Simulation summary

TaW2Mo3 (space group P4/mmm), Sn substituting for Ta, 1 in 4
functional: r2SCAN-L
remark: doubtful: it includes the strain energy of another functional's geometry
ΔE_sub: 1.31 eV

monoclinic Rb3KAg2P2 (space group Pm), neutral potassium vacancy, pure-element reservoirs, 32-atom supercell
functional: r²SCAN
formation energy E_f: 1.39 eV

YPdGe2 (space group P21/m), Zr substituting for Y, 1 in 8
functional: r²SCAN
ΔE_sub: 1.29 eV

Y3Ir2In4 (space group P-6), neutral H interstitial, 27-atom cell, from the pure elements
functional: vdW-DF-cx
remark: doubtful: it includes the strain energy of another functional's geometry
formation energy E_f: -0.41 eV

Pd9CuIn2 (space group P4/mmm), neutral Pd vacancy (site 1 of 4), 24-atom cell, from the pure elements
functional: rVV10
remark: doubtful: it includes the strain energy of another functional's geometry
formation energy E_f: 0.66 eV

rhombohedral MgBiO3 (space group R-3), neutral interstitial lithium atom, supercell of 70 atoms
functional: r²SCAN
maximum atomic displacement in the host lattice: 0.520 Å

monoclinic Pd3TeSe3 (space group Cm)
functional: GGA-PBEsol
cell volume per atom: 19.9 Å3/atom

monoclinic Cd3HgSn2Si2P8 (space group C2)
functional: PET-MAD-S 1.6 (machine-learned potential)
ΔHf: -0.15 eV/atom

Mg2Ge3O8 (space group P63mc), neutral O vacancy (next to 3 Ge and 1 Mg), 26-atom cell
functional: r²SCAN
mean outward relaxation of the nearest neighbours around the defect: -0.034 Å
maximum atomic displacement in the host lattice: 0.303 Å

monoclinic CaTa2O6(010) surface (space group C2/m), 5.7 Å thick film
functional: HSE06
average distance from each atom to its closest neighbor: 1.898 Å
film thickness (nucleus to nucleus): 4.742 Å
separation of the closest pair of atoms: 1.766 Å

trigonal CsRbHgF6 (space group P3m1), neutral interstitial oxygen atom, pure-element reservoirs, 27-atom supercell
functional: N12
remark: doubtful: it includes the strain energy of another functional's geometry
formation energy E_f: 1.86 eV

Sb2S3 (space group P21/m), sheet, 1 layer
functional: rVV10
valence band maximum below the vacuum level: 5.35 eV